At the MVS level, the (0 0 1) Ni₂Cr surface in No. 139 (slab thickness = 10.7 Å) shows an E_vac − EF of 4.5 eV.
According to optB86b-vdW, the point defect Nb_Ti in AuCo₄Ti in No. 216 (1 out of 4) (remark: doubtful) has an electronic density of states near the Fermi level (within about 0.4 eV) of 1.324 states/eV per atom, a spin polarisation near the Fermi level of -59.48 %, a total spin magnetic moment of the cell of 17.89 μ_B and a maximum spin magnetic moment on a single atom of 1.339 μ_B.
According to HSEsol, a (001)-cut slab of MnZrGe (thickness ≈ 14 Å, indices referred to the ordered cell, Hf substituted for the outermost Zr) has an electronic density of states near the Fermi level (within about 0.2 eV) of 0.391 states/eV per atom, a spin polarisation near the Fermi level of -27.60 % and a maximum spin magnetic moment on a single atom of 3.232 μ_B.
According to PBEsol, Mg2Cu2HfSiO8 in C2/m has a V/N of 11 Å³/atom.
According to PBEsol, the (11-20) ZnAgPdBa surface in No. 160 (slab thickness = 4.5 Å) has a surface energy per unit area of 0.8 J/m².
At the PBEsol level, the point defect Liᵢ× in α-CaB₂H₈ in No. 70 (44-site supercell, all Δμ = 0 relative to the elemental phases) shows an energy of formation of 0.6 eV.
According to vdW-DF-cx, the (100) surface of Ti5Si in Cmmm (5.9 Å film) has an E_vac − EF of 3.4 eV.
According to HSE06, Ge substituting for Sn (site 1 of 3) in LaV6Sn6 in P6/mmm (1 in 18) has an electronic density of states near the Fermi level (within about 0.4 eV) of 0.385 states/eV per atom.